Computed values

| compound | system | theory | remark | result |
|---|---|---|---|---|
| hydroxylated monoclinic HfO2(001), with 7.6 bridging OH per nm² | surface O atom (bonded to H and 2 Hf, and to Hf of the adsorbate; 0.2 Å above the adsorbate-free surface's top heavy atom) beside intact adsorbed HfCp(NMe2)3, coverage 0.95 per nm² | PBEsol ΔSCF on r2SCAN+rVV10 geometries | its lab check passed, but had no case like this; partly dissociated, with a bond stretched by over 18%; at best metastable, as a reacted form is lower | core-level O 1s binding energy (from the vacuum level of the adsorbate-free surface, calibrated to one measured line) 536.73 eV; core-level O 1s binding-energy shift (relative to the substrate's own line) 1.33 eV |
| α-cristobalite SiO2(101) surface with 4.9 OCH3 groups per nm² | surface O atom (bonded to Si, and to B of the adsorbate; 1.2 Å below the adsorbate-free surface's top heavy atom) beside reacted BCl3 (split into BCl2 (on O) and CH3Cl (with CH3 from the slab, with no bond to the surface)), θ = 0.61 nm⁻² | HSE06 ΔSCF on r2SCAN+rVV10 geometries | its lab check passed, but had no case like this; other products may be lower | core-level O 1s binding energy (from the vacuum level of the adsorbate-free surface, calibrated to one measured line) 537.49 eV; core-level O 1s binding-energy shift (relative to the substrate's own line) 0.69 eV |
| hydroxylated monoclinic ZrO2(-111) surface (4.5 bridging OH/nm²) | surface O atom (bonded to H and Zr, and to Si of the adsorbate; 0.9 Å above the adsorbate-free surface's top heavy atom) beside intact adsorbed SiH3(NiPr2), θ = 0.75 nm⁻² | r2SCAN ΔSCF on r2SCAN+rVV10 geometries | its lab check passed, but had no case like this; a bond of the surface opens | core-level O 1s binding energy (from the vacuum level of the adsorbate-free surface, calibrated to one measured line) 536.78 eV; core-level O 1s binding-energy shift (relative to the substrate's own line) 2.12 eV; initial-state part of the O 1s shift (relative to the substrate's own line) 0.85 eV; final-state (screening) part of the O 1s shift (relative to the substrate's own line) 1.27 eV |
| OH-terminated amorphous Al2O3 (7.2 OH nm⁻²) | surface O atom (bonded to H and 2 Al, and to W of the adsorbate; donating an H bond to O; 1.3 Å below the adsorbate-free surface's top heavy atom) beside intact adsorbed W(NtBu)2(NMe2)2, θ = 0.45 nm⁻² | r2SCAN ΔSCF on r2SCAN+rVV10 geometries | its lab check passed, but had no case like this; one small patch, and a learned potential made the glass; the surface is metastable, as it has a lower form; at best metastable, as a reacted form is lower | core-level O 1s binding energy (from the vacuum level of the adsorbate-free surface, calibrated to one measured line) 537.17 eV; core-level O 1s binding-energy shift (relative to the substrate's own line) 1.14 eV; initial-state part of the O 1s shift (relative to the substrate's own line) 1.13 eV; final-state (screening) part of the O 1s shift (relative to the substrate's own line) 0.01 eV |